First-principles data

[HSE06 at r2SCAN's lattice] zinc blende InP [F4̄3m], nitrogen atom occupying a phosphorus lattice site adjacent to a silicon atom occupying an indium lattice site, charge +1, C3v symmetry, local vibrational mode: the 3rd highest of 6 (remark: may lie within the host's longitudinal optical band): vibrational wavenumber in the harmonic approximation using a cell with 64 sites and a single k point = 360 1/cm
[r2SCAN+rVV10] α-cristobalite SiO₂(101) surface with 4.9 single silanol groups per nm², loss peak (mostly the O-H stretch of hydrogen-bonded OH bonded to Si; the lower in wavenumber of 2 such) in the infrared difference spectrum (after less before, reacting groups only, field normal to the surface, 20 cm-1 line width) of the step Hf-O-H* + InMe3 → Hf-O-InMe2* + CH4 (earlier: HfCl4 binds at O-H and loses Cl as HCl, then H2O replaces the grafted group's Cl with OH, releasing HCl (three times)), 1.6 nm² surface cell (remark: such values missed their lab check in r2SCAN+rVV10; the product may have lower forms): harmonic vibrational wavenumber ν̃ = 3331 1/cm
[rev-vdW-DF2] bare Ge(001)-2×1, band of the bend of SiH bonded to two Cl and Ge (the higher in wavenumber of 2 such; one mode per cell) at the reacting site after the step SiH2Cl2(g) → SiHCl2* + H* (at the two atoms of one dimer (bare Ge and bare Ge)), 2.6 nm² surface cell (remark: the product may have lower forms): harmonic vibrational wavenumber ν̃ = 741 1/cm
[DFT-PBEsol] bare Ru(0001), band of the C-H stretch of CH3 bonded to N (the 2nd highest in wavenumber of 4 such; 4 modes per cell) at the reacting site after the step Ti(NMe2)4 → Ti(NMe2)3* + NMe2*, 1.0 nm² cell (remark: such values missed their lab check in r2SCAN+rVV10; the product may have lower forms): ω_harm (intensity-weighted mean) = 2882 1/cm
[DFT-PBEsol] Mo(110) with no preadsorbed species, band of the antisymmetric stretch of H bonded to Mo and Si (mixed with the symmetric stretch of H bonded to Mo and Si; 2 modes per cell) at the reacting site after the step SiH2Cl2 → SiH2Cl* + Cl*, 1.1 nm² surface cell (remark: such values missed their lab check in r2SCAN+rVV10; the product may have lower forms): ω_harm (intensity-weighted mean) = 861 1/cm
[HSE06 at r2SCAN's lattice] zinc blende CdTe [F4̄3m], phosphorus atom occupying a tellurium lattice site adjacent to hydrogen in an interstitial position, charge 0, C3v symmetry, local vibrational mode: the 3rd highest of 4, 2-fold degenerate (remark: the structure may be metastable in r2SCAN): vibrational wavenumber in the harmonic approximation using a cell with 64 sites and a single k point = 289 1/cm
[DFT-PBEsol] amorphous Si3N4 with 4.3 NH2 and 4.3 NH per nm², band of the antisymmetric N-H stretch of weakly hydrogen-bonded NH2 bonded to Si (one mode per cell) at the reacting site after the step N-H* + Hf(NMe2)4 → N-Hf(NMe2)3* + HNMe2, 1.2 nm² cell (remark: such values missed their lab check in r2SCAN+rVV10; one small patch, and a learned potential made the glass; the product may have lower forms): harmonic vibrational wavenumber ν̃ = 3451 1/cm
[r2SCAN+rVV10] TiN(111) with a full layer of O on the sites of the next N layer and H on one O in three, band of the skeletal bend at Ti bonded to three N and three O (mixed with the motion of the slab's own bonds; 4 modes per cell), 0.9 nm² surface cell (remark: such values missed their lab check in r2SCAN+rVV10; an idealized termination; less sure, as it couples to atoms that were held): ω_harm (intensity-weighted mean) = 314 1/cm, harmonic frequency ω of the deuterated analog (D for H) = 313 1/cm
[HSE06 at r2SCAN's lattice] m-ZrO₂, silicon atom occupying a zirconium lattice site adjacent to fluorine in an interstitial position, charge -1, C1 symmetry, local vibrational mode: the 2nd highest of 4, mainly a stretch of O-Si (remark: its lab check passed, but had no case like this): ω_harm = 1047 1/cm
[DFT-PBEsol] hydroxyl-covered (0001) face of alpha-Al₂O₃ with 15.3 bridged OH groups/nm², band of the Mo-Cl stretch of Cl bonded to Mo (mixed with the skeletal bend at Mo bonded to three Cl and two O; the higher in wavenumber of 2 such; 2 modes per cell) at the reacting site after the step O-MoCl4* + H2O → O-MoCl3(OH)* + HCl (earlier: MoCl5 binds at O-H and loses Cl as HCl), 1.4 nm² surface cell (remark: such values missed their lab check in r2SCAN+rVV10; the product may have lower forms; less sure, as it couples to atoms that were held): ω_harm (intensity-weighted mean) = 387 1/cm
[DFT-r2SCAN] cubic Y2O3 [Ia-3], Al on Y's site next to a vacancy of O, charge -2, C1 symmetry, local vibrational mode: the 2nd highest of 2, mainly a stretch of O-Al (remark: its lab check passed, but had no case like this; may lie within the host's longitudinal optical band): ω_harm = 636 1/cm
[DFT-r2SCAN] molybdenite (MoS₂) [P6₃/mmc], carbon atom occupying a sulfur lattice site adjacent to a rhenium atom occupying a molybdenum lattice site, 2H polytype, at the measured lattice, charge -1, Cs symmetry, local vibrational mode: the 3rd highest of 3: ω_harm = 587 1/cm, harmonic wavenumber ν̃ with the defect's carbon-12 atom replaced by carbon-13 = 566 1/cm
[DFT-PBEsol] bare GaN(101̄0), band of the antisymmetric N-C stretch of CH3 bonded to N (one mode per cell) at the reacting site after the step SiMe3(NMe2) → SiMe3* + NMe2*, 1.0 nm² surface cell (remark: the product may have lower forms): harmonic vibrational wavenumber ν̃ = 1187 1/cm
[DFT-r2SCAN] HfO2 [Pca21], Sr on Hf's site next to interstitial H, charge -3, C1 symmetry, local vibrational mode: the highest of 3: ω_harm = 1486 1/cm, harmonic frequency with the defect's H replaced by D = 1062 1/cm
[r2SCAN+rVV10] W(110) with no preadsorbed species, band of the C-O stretch of O bonded to C and two W (one mode per cell) at the reacting site after the step Ru(dmbd)(CO)3 → Ru(dmbd)(CO)2* + CO* (dmbd = 2,3-dimethylbutadiene), 1.1 nm² surface cell (remark: such values missed their lab check in r2SCAN+rVV10; the product may have lower forms): harmonic vibrational wavenumber ν̃ = 1090 1/cm, harmonic frequency ω of the deuterated analog (D for H) = 1089 1/cm
[DFT-r2SCAN] ordered Hf₀.₅Zr₀.₅O₂ [Pc], magnesium atom occupying a hafnium lattice site adjacent to a silicon atom occupying a hafnium lattice site, polar orthorhombic phase, Hf and Zr in alternate (001) planes, charge -2, C1 symmetry, local vibrational mode: the 2nd highest of 3 (remark: its lab check passed, but had no case like this): ω_harm = 889 1/cm, ω_harm (defect ²⁸Si → ³⁰Si) = 878 1/cm, harmonic wavenumber after ¹⁶O → ¹⁸O isotopic substitution of one oxygen atom 1.64 Å from the defect's silicon = 872 1/cm